Calculated properties

gaseous Mo(SiMe3)F5, name: pentafluoro(trimethylsilyl)molybdenum | ωB97M-V//ωB97X-D3(BJ) (remark: spin-contaminated; lacks the spin-orbit correction) | weight of Mo-centered 4d orbitals in the fragmented anion's excess-electron orbital 74 % | weight of Mo-centered 5s orbitals in the fragmented anion's excess-electron orbital 18 % | weight of F-centered 2p orbitals in the fragmented anion's excess-electron orbital 6 % | r_rms of the excess-electron orbital (fragmented anion) 1.4 angstrom